First-principles data

* Co/Si-terminated CoSi(100) with one Si atom 3.0 Å below the surface replaced by Rh: rev-vdW-DF2 h_Rh above the clean-surface top atomic plane -2.96 Å, Rh off-centering distance 0.03 Å, shortest Rh–Co distance 2.48 Å, shortest Rh–Si distance 2.55 Å, net Bader charge of Rh -0.48 e, maximum displacement of the host atoms 0.31 Å
* Rh_Si in CsCl-type RuSi(110) (Ru/Si termination, site depth 4.2 Å): rev-vdW-DF2 h_Rh above the clean-surface top atomic plane -4.22 Å, Rh off-centering distance 0.00 Å, shortest Rh–Ru distance 2.55 Å, shortest Rh–Si distance 2.89 Å, net Bader charge of Rh -0.18 e, maximum displacement of the host atoms 0.07 Å
* (110) face of tantalum with one rhodium atom incorporated substitutionally in its first atomic layer: rev-vdW-DF2 h_Rh above the clean-surface top atomic plane -0.19 Å, Rh off-centering distance 0.19 Å, shortest Rh–Ta distance 2.62 Å, net Bader charge of Rh -1.18 e, maximum displacement of the host atoms 0.05 Å
* Rh_Si in Ti5Si3(0001) (Si/Ti-terminated, site depth 2.6 Å): rev-vdW-DF2 h_Rh above the clean-surface top atomic plane -2.52 Å, Rh off-centering distance 0.12 Å, shortest Rh–Ti distance 2.49 Å, shortest Rh–Si distance 2.72 Å, net Bader charge of Rh -1.76 e, maximum displacement of the host atoms 0.25 Å